Compound, Case, Method, Remark, Result
H interstitial in 5:1:3 (In:Ga:Zn) amorphous In-Ga-Zn oxide, "168-atom sample no. 5, Fermi level at the conduction band minimum, against ½H2", HISS, a learned potential made the glass; not checked against measurements, "min. E_f over sites (charge state +1) -1.34 eV; minimum formation energy across sites in the -1 charge state, excluding non-hydride configurations at -1 0.61 eV; energy of formation at the most favourable site as a hydroxyl group with two neighbouring trapped electrons (charge -1) 0.14 eV"
oxygen vacancy (V_O) in amorphous indium zinc oxide with In:Zn = 1:1, "162-atom sample no. 6, Fermi level at the conduction band minimum, against ½O2", HISS, a learned potential made the glass; not checked against measurements, min. E_f over sites (charge state +2) 3.15 eV; min. E_f over sites (charge state 0) 2.81 eV